{"formula": "one Cr atom on free-standing monolayer 1H-MoS2 with one S vacancy in the top face, under 6% biaxial tensile strain", "case": "where the adatom comes to rest after approaching the upper face", "xc": "r2SCAN+rVV10", "Bader partial charge of chromium [e]": 0.65, "m_Hirshfeld(Cr) [μ_B]": 4.03, "total magnetization [μ_B]": 2, "shortest Cr-Mo distance [Å]": 2.74}
{"formula": "N_O with added H near the a-SiO2/a-InGaZnO4 interface", "case": "6.3 angstroms inside the InGaZnO4 (amorphous) from interface 2", "xc": "HISS", "remark": "one site in one model; a metastable level in HSE06; the glass itself may hold the carrier; the passivant doesn't stay bonded at the defect; includes a wider rearrangement of the stack; an unsure charge correction; the same calculation in HSE06 missed its lab check", "(+5/+4) charge transition level above the VBM of amorphous InGaZnO4 [eV]": 2.57}
{"formula": "the reaction CH2CHC* → CHCHC* + H* on Ir(100)", "xc": "rev-vdW-DF2", "remark": "not checked against measurements", "energy change of the surface reaction, each species adsorbed on its own [eV]": -0.19}
{"formula": "NH2O⁻-induced Ge–Ge cleavage of Ge(OH)3-GeH3 in water (cluster model for Ge)", "case": "3 added explicit waters, c(etchant) = 1 mol/L, along the associative path", "xc": "r2SCAN-D4/SMD//B3LYP-D4", "remark": "this method missed its lab check", "Gibbs free energy of the product complex relative to the separated reactants at 25 °C [kJ mol⁻¹]": -20.4}
{"formula": "(0001)-oriented wurtzite Al0.67Sc0.33N between shorted (110)-oriented tungsten electrodes", "case": "8 cation planes thick, ordered alloy with zigzag chains of the rarer cation, bcc W strained to fit the film, abrupt single-domain model, with 1 N added for each outermost cation at its top interface, at the bottom electrode", "xc": "RPBE on r2SCAN+rVV10 geometries", "remark": "the same calculation in r2SCAN+rVV10 missed its lab check; an electrode reconstructed; includes any change in the interface's bonding", "n-type SBH difference between polarization states (away from minus toward the electrode) [eV]": -0.28}
{"formula": "GaSb", "case": "interstitial Zn atom (Zn_{i}), charge-neutral", "xc": "r2SCAN + T-matrix and Boltzmann transport", "remark": "this method missed its lab check", "k_L (300 K, defect conc. 1e17 cm⁻³) [W/(m·K)]": 36.1, "lattice component of the thermal conductivity at 300 K with 1 × 10¹⁸ defects per cm³ [W/(m·K)]": 34.9, "κ_L at 300 K with 1 × 10¹⁹ defects/cm³ [W/(m·K)]": 28.7, "lattice heat conductivity for 1 × 10²⁰ defects per cubic centimetre at 300 K [W/(m·K)]": 16.5, "300 K lattice thermal conductivity at a defect density of 1E21 cm-3 [W/(m·K)]": 7.04}
{"formula": "reaction AlCpCl2* → AlCpCl* + Cl* on Al/Cu-terminated θ-CuAl2(101)", "xc": "harmonic transition-state theory on optB88-vdW//rev-vdW-DF2", "remark": "the same calculation in rev-vdW-DF2 missed its lab check on barriers", "lg(k_fwd/s⁻¹) at 200 °C": 12.1, "lg(k_fwd/s⁻¹) at 300 °C": 12.3, "lg(k_fwd/s⁻¹) at 400 °C": 12.4, "log10(k_rev/s⁻¹) at 300 °C, per site at unit coverages": 12.4, "log₁₀ of the surface reaction probability per collision from the gas phase at 300 °C": 0.0}
{"formula": "C", "sg": "Fd-3m", "case": "Hf on C's site, in its lowest form at each charge", "xc": "r²SCAN", "relaxation volume at charge -1, Fermi level at the top of the valence band [Å³]": 16.7, "relaxation volume in charge state -1 with the Fermi level at the conduction band minimum [Å³]": 15.9, "minimum dE_f/dε over defect orientations for biaxial tensile strain in the (001) plane, q = -1, E_F at the VBM [meV/%]": -861, "max. slope of formation energy vs. (001) biaxial tensile strain across orientational variants of the defect, q = -1, E_F = VBM [meV/%]": -794, "dE_f/dε for uniaxial stress ∥ [110] (ε > 0 in tension, q = -1, E_F = E_VBM, min. over orientations) [meV/%]": -425, "maximum strain derivative of the defect formation energy over orientations, uniaxial tension along [110], charge state -1, Fermi level at the VBM [meV/%]": -392}
{"formula": "AlN", "case": "Al-site Sc complexed with Al-site Si (Sc_{Al}–Si_{Al}), charge 0, spin 1/2, about C1 symmetry, nucleus: Al with 4 N at 1.87 to 1.90 Å, 5.32 Å from the atom with the most spin", "xc": "PBEsol on HSE06 geometries", "remark": "the sign means little, as η is near 1", "quadrupole coupling constant C_Q(²⁷Al) [MHz]": 1.87}
{"formula": "gas-phase dissociative electron attachment e⁻ + TePhCl → TeCl⁻ + Ph", "xc": "B2GP-PLYP-D3(BJ)//ωB97X-D3(BJ)", "remark": "not checked against measurements", "thermodynamic threshold (T = 0 K) [eV]": 0.51}
{"formula": "single B atom inserted into amorphous Ti42Si8N50", "case": "in one cell, at the highest saddle of the easiest endless path, with nearby atoms N 1.39, Si 1.90, Si 2.14, Ti 2.15 Å away, without zero-point energy", "xc": "r²SCAN", "remark": "not checked against measurements; a cell of the glass isn't fully settled; the settled glass's own saddles weren't calculated, which makes the barrier unsure; for H in metallic glasses such barriers are mostly above the measured ones; a learned potential made the glass", "activation energy of permeation per B atom, w.r.t. α-rhombohedral B [eV]": 2.19}
{"formula": "interstitial H near the interface of orthorhombic HfO2(100) on amorphous SiO2", "case": "1.5 Å into the amorphous SiO2 from interface 2, bonded to 1 O at charge +1, bonded to 1 Hf + 1 Si at charge -1, Fermi level at the VBM of orthorhombic HfO2, against H2 molecules", "xc": "r²SCAN", "remark": "one site in one model; its depth differs with its charge; not checked against measurements", "ΔE_f, charge state -1 [eV]": 3.80}
{"formula": "amorphous InGaZnO4 with 6.9 OH per nm²", "case": "band of the Ti-O stretch of O bonded to Ga and Ti (one mode per cell) at the reacting site after the step O-H* + TiCl4 → O-TiCl3* + HCl, 1.2 nm² cell", "xc": "rev-vdW-DF2", "remark": "one small patch, and a learned potential made the glass; the product may have lower forms", "mean bond length ⟨r⟩ of the stretching bonds [Å]": 1.730}
{"formula": "hydroxylated α-cristobalite SiO2(101) (4.9 OH/nm², single silanols)", "case": "etch step (*NH)Si(CH3)3 + HF(g) → *NH2 + SiF(CH3)3(g) (HF breaking the last Si-N back bond), supercell cross-section 1.63 nm²", "xc": "r2SCAN+rVV10", "remark": "this method missed its lab check on barriers; a higher saddle may lie on the way; the saddle covers only a later part of the step", "barrier height ΔE‡ above the adsorbed pre-reaction complex [eV]": 0.55, "E(TS) − E(separated reactants) [eV]": -0.32, "max(E_later − E_earlier) over all pairs of states on the reaction pathway, desorption included [eV]": 0.55}
{"formula": "amorphous In-Ga-Zn oxide (In:Ga:Zn = 5:1:6)", "case": "O atom (bonded to 1 In, 1 Ga and 2 Zn; 3.42 Å from the defect) at an O vacancy holding one H (charge +1; as H on metal; the missing O was bonded to 4 Zn; nearest metals Zn at 1.9 Å, Zn at 1.9 Å, Zn at 1.9 Å, Zn at 2.2 Å and Ga at 3.4 Å)", "xc": "HSE06 on r2SCAN geometries", "remark": "such values missed their lab check; a learned potential made the glass", "C_Q(¹⁷O) [MHz]": -1.39}
{"formula": "HfO2", "sg": "Pca21", "case": "O-site F complexed with O-site N (F_{O}–N_{O}), -1 charge state, spin-1/2, at O sites with 3 and 4 Hf neighbors at average distances of 2.10 and 2.18 Å respectively, near-C1 symmetry", "xc": "PBEsol on HSE06 geometries", "remark": "this charge is never the stable one; the electron may be partly the host's own", "total fluorine spin population [electrons]": 0.01, "total hafnium spin population [electrons]": 0.64, "total nitrogen spin population [electrons]": 0.00, "total oxygen spin population [electrons]": 0.35}
{"formula": "4H-SiC", "sg": "P63mc", "case": "C antisite on the Si site complexed with C-site N (C_{Si}–N_{C}), 4H, q = -1, Cs symmetry", "xc": "r²SCAN", "average distance between the defect C atom and 3 neighboring C atoms [Å]": 1.608, "interatomic distance d_N–Si from the defect N, averaged over 3 adjacent Si atoms [Å]": 1.770, "total spin moment m_spin [μ_B]": 0}
{"formula": "Si30B8O72 model of borosilicate glass with four B for every 15 Si", "case": "reaction Si-O + HCl → Si-Cl + H-O of one molecule with one Si-O bond, one bond selected for low product energy, r = 1.63 Å, CN(attacked Si) = 4 O, CN(leaving O) = 1 B + 1 Si, angle at the leaving atom 137°", "xc": "rev-vdW-DF2 on r2SCAN+rVV10 geometries", "remark": "the same calculation in r2SCAN+rVV10 missed its lab check on reaction energies; the glass is a bond-switching model", "ΔE_rxn (vs. free molecule + empty glass, negative = favourable) [eV]": -0.20}
{"formula": "GaN", "case": "Ga-site Rh (Rh_{Ga}), charge 0, spin 1, about C3v symmetry, nucleus: N with 4 Ga at 1.94 to 1.95 Å, 4.93 Å from the atom with the most spin, mean of 6 alike", "xc": "HSE", "p-projected spin magnetization within the atom's PAW sphere [electrons]": 0.007}
{"formula": "the second intermediate in the aqueous cleavage of the Mo-O bond of MoO2(OH)-OMoO2OH (a cluster model of MoO3) by H3PO4", "case": "no further explicit waters, etchant at 1 mol/L, a path on which the metal first binds the new group; at this point: with the bond whole and a new group other than water on the metal", "xc": "ωB97M-V/SMD//B3LYP-D4", "Mo–O(leaving group) Wiberg bond index": 0.10, "intrinsic atomic orbital (IAO) charge on the Mo center [e]": 1.94, "leaving O atom charge (IAO) [e]": -0.80}
{"formula": "gaseous Pt(O2CH)", "case": "name: (formato)platinum", "xc": "binary-encounter-Bethe (BEB) theory on Hartree-Fock orbitals with an ωB97M-V threshold", "remark": "not checked against measurements; its ionization threshold is unsure", "total electron-impact ionization cross section at 10 eV [Å²]": 0.0737, "total electron-impact ionization cross section at 12 eV [Å²]": 0.487}
{"formula": "hexagonal La2O3", "sg": "P-3m1", "case": "Cr on La's site, charge -2, spin 5/2, about C1 symmetry, nucleus: O with 3 La at 2.35 to 2.36 Å and 1 Cr at 2.63 Å, 2.63 Å from the atom with the most spin", "xc": "r2SCAN on HSE06 geometries", "remark": "this charge is never the stable one; the ground state is unsure", "oxygen-17 quadrupole coupling constant (QCC) [MHz]": -1.71, "Voronoi atomic spin population ρ [electrons]": 0.044}
{"formula": "Ru2Al3", "sg": "I4/mmm", "case": "vacancy-assisted Sn migration, begun from Sn on an Ru site and an Ru vacancy, lowest pair configuration with Sn relocated to an Al site", "xc": "RPBE on r2SCAN geometries", "remark": "not checked against measurements; an upper bound; activation energies built on it missed their lab check", "barrier to migration parallel to the (001) plane [eV]": 3.32, "upper bound on the migration barrier for three-dimensional diffusion [eV]": 6.00, "highest saddle-point energy for solute jumps, relative to the most stable solute–vacancy pair [eV]": 2.36}
{"formula": "adsorbed H2O2 → adsorbed OOH + adsorbed H on Rh(111) bearing 2.5 Me-amd ligands per nm²", "case": "1.57 nm² cell, Me-amd: N,N'-dimethylacetamidinate", "xc": "optB88-vdW//rev-vdW-DF2", "remark": "the same calculation in rev-vdW-DF2 missed its lab check on clean surfaces' barriers; a reactant or product has no intact minimum", "E_TS − E_IS, with the adsorbed reactant as initial state [eV]": 0.52}